According to r2SCAN meta-GGA, rock-salt AgCl(001) (5.5 Å slab) has an ionization potential of 6.04 eV. When AgCl (Fm-3m) is measured, the ionisation energy is 6 eV (photoemission threshold).

According to DFT (PBE), CaTi2O4 [Cmcm] has a density of states within about 0.4 eV of the Fermi level of 0.415 states/eV per atom.

According to DFT (PBEsol), a neutral gallium vacancy defect (next to 8 Co and 6 Ga) in Co2 Ga3 Ir1 [#123] (24-atom cell, chemical potentials of the pure elements) has a formation energy of 2.07 eV.

At the DFT (PBEsol) level, an ultrathin sheet of Hf1 S2 Se2 Sn1 (remark: doubtful) shows a work function of 5.94 eV.

At the DFT (PBEsol) level, Br4 Cl2 La1 Sc1 [#6] (remark: doubtful: the cell and its end members may not have kept one structure) shows an energy of mixing from LaBr2Cl and ScBr2Cl in the Pm structure of 68.28 meV/atom.

According to r²SCAN+rVV10, an ultrathin sheet of 1T-HfSe₂ [#164] (1-layer slab) has an ionization potential of 5.83 eV.

According to DFT (PBE), ScInSi2O7 [C2] has a transverse speed of sound in a polycrystal of 4.016 km/s and an elastic Debye temperature of 582.0 K.

According to DFT (PBE), rock-salt BaO(110) [#225] (11.9 Å slab) has an electron affinity of 1.14 eV. Experimentally, BaO (Fm-3m) has an electron affinity of 1.3 eV.